{"formula": "W(CO)6 on unpassivated, bare Cu(100)", "case": "molecular adsorption, coverage 0.99 nm⁻²", "xc": "vdW-DF2", "remark": "the same calculation in r2SCAN+rVV10 missed its lab check; at best metastable, as a reacted form is lower in r2SCAN+rVV10", "E_slab+ads − E_slab − E_ads,free [eV]": -0.34}
{"formula": "Br/1H-WSe2 (one Br atom, pristine free-standing monolayer)", "case": "TS geometry for crossing the membrane", "xc": "HSE06-D3(BJ) on r2SCAN+rVV10 geometries", "remark": "bonds of the sheet break open; new bonds form within the sheet", "total spin moment Ms [Bohr magnetons]": 1, "magnitude of the strongest oppositely oriented atomic moment, PAW-sphere integration [Bohr magnetons]": 0.47, "largest on-site moment in the PAW sphere, magnitude [Bohr magnetons]": 0.62, "calculated Γ–Γ electronic gap with 81 membrane atoms per supercell [eV]": 0.82}
{"formula": "clean GaAs(110) surface", "case": "surface Ga atom (bonded to 3 As, and to N of the adsorbate; 0.2 Å below the adsorbate-free surface's top heavy atom) beside intact adsorbed SiMe2(NMe2)2, adsorption density 0.74 nm⁻²", "xc": "PBEsol ΔSCF on r2SCAN+rVV10 geometries", "remark": "its lab check passed, but had no case like this", "Ga 2p3/2 core-level shift with respect to the substrate line [eV]": 0.08}
{"formula": "alpha-aluminum(III) oxide", "sg": "R-3c, #167", "case": "substitutional Zr impurity at the Al site next to a substitutional Ge impurity at the Al site, charge +1, spin 1/2, about C3 symmetry, nucleus: Ge with 3 O at 1.82 Å, part of the defect and with the most spin", "xc": "DD-PBE0 on HSE06 geometries", "remark": "this charge is never the stable one", "⁷³Ge NQCC (eQV_zz/h) [MHz]": 20.8, "Voronoi atomic spin population ρ [electrons]": 0.386}
{"formula": "amorphous In-Zn oxide (In:Zn = 5:1)", "case": "O atom (bonded to 4 In; 3.33 Å from the defect) at an O vacancy holding one H (charge +1; as H on metal; the missing O was bonded to 2 In and 1 Zn; nearest metals Zn at 1.9 Å, In at 2.2 Å, In at 2.6 Å, Zn at 2.7 Å and In at 3.3 Å)", "xc": "r2SCAN", "remark": "not checked against measurements; a learned potential made the glass; includes a lasting rearrangement of the glass; without the cell's charged background, about 0.2 eV higher per unit of positive charge; with the core hole its sign may differ", "initial-state O 1s binding energy relative to the average for oxygen in the defect-free film [eV]": -0.16, "O 1s BE shift (initial state only, same atom, defective minus pristine) [eV]": -0.09}
{"formula": "Ti at the grain boundary of a Σ5 (001) twist bicrystal of fcc Al", "case": "replacing Al, 1.25 solute atoms per nm²", "xc": "r2SCAN + Landauer transport", "remark": "this method missed its lab check on pure metals' clean boundaries; the solute changed the boundary's structure; may not be converged", "RA_doped − RA_clean [fΩ m²]": 0.13, "AR [fΩ m²]": 0.411, "average reflection probability R [%]": 37.6, "G/A (Landauer) [×10¹⁵ S/m²]": 0.9141}
{"formula": "adlayer of dmap on Al/Cu-terminated η2-CuAl(001) (axes b < c < a)", "case": "1.48 nm² cell, dmap: 1-dimethylamino-2-propoxide", "xc": "optB88-vdW//rev-vdW-DF2", "remark": "not checked against measurements", "integral formation energy per adsorbate at 0.7 nm⁻² coverage, vs. CH4(g), H2O(g), NH3(g) and H2(g) [eV]": 2.04, "integral formation energy per adsorbate at 1.4 nm⁻² coverage, vs. CH4(g), H2O(g), NH3(g) and H2(g) [eV]": 2.03, "integral formation energy per adsorbate at 2.0 nm⁻² coverage, vs. CH4(g), H2O(g), NH3(g) and H2(g) [eV]": 2.04, "integral formation energy per adsorbate at 2.7 nm⁻² coverage, vs. CH4(g), H2O(g), NH3(g) and H2(g) [eV]": 2.20, "integral formation energy per adsorbate at 4.1 nm⁻² coverage, vs. CH4(g), H2O(g), NH3(g) and H2(g) [eV]": 2.74}
{"formula": "m-hafnium(IV) oxide", "case": "substitutional Zr impurity at the Hf site next to a substitutional S impurity at the O site, charge +1, spin 1/2, on the O site with 3 Hf at a mean 2.08 Å, about C1 symmetry, nucleus: O with 3 Hf at 2.06 to 2.23 Å and 1 S at 2.35 Å, 2.35 Å from the atom with the most spin", "xc": "HSE06", "remark": "this charge is never the stable one", "¹⁷O A-tensor eigenvalue of smallest magnitude [MHz]": -7.06, "intermediate-magnitude principal value of the ¹⁷O hyperfine tensor [MHz]": -7.82, "¹⁷O HFC principal value Aii (greatest in magnitude) [MHz]": -145, "core correction A1c to the ¹⁷O Fermi-contact hyperfine coupling [MHz]": 39.3}